First-principles data

Crystal, Case, Functional, Remark, "log10 P (P in mol m⁻¹ s⁻¹ Pa⁻¹, dilute gas, 25 °C, median of 5 cells)"
glassy SiO2, one Kr atom, transition-state theory on r²SCAN on r²SCAN+rVV10 geometries, not checked against measurements; a learned potential made the glass; may hold only below about 10^5 Pa; uncertain by an order of magnitude or more, -46.8